DFT results

RS-DDH gives BaCN2 [C2/m] a calculated energy band gap of 5.15 eV.
MS1 predicts that ordered Sc0.5Al0.5N [C2/m] has a calculated energy band gap of 1.95 eV.
optB88-vdW gives Ca1 Ga1 Zn1 [P6_3/mmc] a calculated energy band gap of 0.00 eV.
vdW-DF-C09 gives C4 Mo3 Ti4 Zr1 [R3m] a calculated energy band gap of 0.00 eV.
SCAN predicts that Al1 C2 Hf1 [P4/mmm] ([001] axis strained uniaxially by +1.2%) has a calculated energy band gap of 0.00 eV.
HSE06+D3 predicts that Br1 H1 I1 Sc1 [P6_3mc] has a calculated energy band gap of 3.20 eV.
r2SCAN meta-GGA predicts that Lu1 O6 Sc3 [R3] (lattice fixed to that of LaSc3O6) has a calculated energy band gap of 4.62 eV.
GGA-PBEsol predicts that TiAg [Pm-3m] has a calculated energy band gap of 0.00 eV.
HSE06 hybrid DFT gives Sr2SeTe [R-3m] (on the lattice of Ca2SeTe) a calculated energy band gap of 2.07 eV.
HSE06 hybrid DFT predicts that ordered Mg0.75Zn0.25O [P-6m2] has a calculated energy band gap of 4.02 eV.
HSEsol predicts that ordered Sn0.25Si0.75 [Pmmn] has a calculated energy band gap of 0.72 eV.
GW (G0W0 from r2SCAN) predicts that Hg1 Na2 Se2 [I4/mmm] ((001) biaxial strain, ε = -0.8%) has a calculated energy band gap of 2.76 eV.
r2SCAN meta-GGA predicts that NbRu2In [I4/mmm] has a calculated energy band gap of 0.00 eV.
HSE06 hybrid DFT predicts that Ca1 O3 Sr2 [P-3m1] ((0001) in-plane biaxial strain of +1%, no out-of-plane cell relaxation) has a calculated energy band gap of 4.82 eV.
HSE06 hybrid DFT gives CdAl2S4 [I4/m] a calculated energy band gap of 3.02 eV. When CdAl2S4 (tetragonal, I-4) is measured, the band gap is 4.2 eV (approximate).
HSE06+D3(BJ) gives 2H-tin disulfide (+2.4% [11-20] uniaxial strain, lateral dimensions fixed) a calculated energy band gap of 2.03 eV. In experiments on SnS2 (P-3m1), the band gap is 2.2 eV (n-type).
HSE06+D3(BJ) gives Pt2Se3Te [P3m1] (+1% uniaxial strain along [1-100]) a calculated energy band gap of 0.00 eV.
HISS gives gallium niobate [Pnc2] a calculated energy band gap of 5.65 eV.
HSE06 hybrid DFT predicts that Cu3 Mg2 Sb1 [P-3m1] has a calculated energy band gap of 0.00 eV.
rVV10 predicts that Pd1 Pt1 S1 Te3 [Cm] has a calculated energy band gap of 0.00 eV.
SCAN predicts that ordered CaS0.25Se0.75 [Cmmm] has a calculated energy band gap of 2.55 eV.
HSE12+SOC predicts that Bi4 Cd1 Sb4 Se1 [R3m] (lattice fixed to that of CdIn4Sb4Se) has a calculated energy band gap of 0.00 eV.
GGA-PBEsol gives Ag1 B1 Hg2 S2 Se2 [Pmn2_1] a calculated energy band gap of 0.30 eV.
HSE06 hybrid DFT predicts that Al1 Cu2 In1 Se4 [I-4] has a calculated energy band gap of 1.50 eV.